{"compound": "(101) face of α-cristobalite SiO₂ with 4.9 OCH₃ per square nanometre", "system": "one impact of a neutral 25 eV Ar atom, incident along the normal, on a line that passes 2.00 Å from H 1.9 Å above the top and 1.51 Å from H 0.6 Å above the top, slab at 0 K", "method": "r2SCAN molecular dynamics", "remark": "the total energy wasn't well conserved; one trajectory, not a mean", "greatest recoil energy of any of the slab's Si atoms [eV]": 0.61, "greatest recoil energy of any of the slab's O atoms [eV]": 2.23, "greatest recoil energy of any of the slab's C atoms [eV]": 0.57, "greatest recoil energy of any of the slab's H atoms [eV]": 0.65}
{"compound": "4H-SiC(0001), with one H on each top Si atom", "system": "etch step (*C)SiF3 + HF(g) → *CH + SiF4(g) (HF breaking the last Si-C back bond; once the site has reacted with 2 HF), 0.98 nm² cell", "method": "r2SCAN+rVV10", "remark": "on the hexagonally stacked one of this polytype's two terraces; other bonds change too; the saddle covers only a later part of the step", "Si-F distance at the transition state (a bond that the reaction forms) [Å]": 2.65, "C-H distance at the transition state (a bond that the reaction forms) [Å]": 1.32, "F-H distance at the transition state (a bond that the reaction breaks) [Å]": 1.23, "Si-C distance at the transition state (a bond that the reaction breaks) [Å]": 1.86, "lower bound on the transition state's imaginary frequency [cm-1]": 770}
{"compound": "N vacancy with added H near the Si₃N₄/Si(001) interface", "system": "a-Si₃N₄ side of interface 1, d = 2.1 Å", "method": "HSE06", "remark": "one site in one model; a lower state of another sort isn't counted; includes a wider rearrangement of the stack; the defect moves or rebonds away from this site; not checked against measurements", "passivation reaction energy (negative if exothermic) exchanging atoms with H2 molecules (Fermi level at mid-gap of Si) [eV]": -2.78}
{"compound": "aqueous conversion of [TaO(H2SiO4)(OH)3(H2O)]²⁻ (distorted octahedral, singlet, ligand bound by 1 O, protonated at O ×2) to [TaO(H3SiO4)(OH)4]²⁻ (octahedral, singlet, ligand bound by 1 O, protonated at O ×3)", "system": "balanced by liquid water; ligand, in any protonation state: silicate", "method": "LC-ωPBE-D3(BJ)/SMD//B3LYP-D4 with no outer waters", "remark": "not checked against measurements", "standard Gibbs energy change at 25 °C [kJ/mol]": -6.5}